fourfold F beside Sn in polar HfO2 at Δμ(O) = −2 eV; VASP (PBEsol, Makov-Payne); thermal depth of the first trapped electron: 1.28 eV; E$_{rel}$ (first electron): 1.11 eV; optical ionization energy of the first trapped electron: 2.39 eV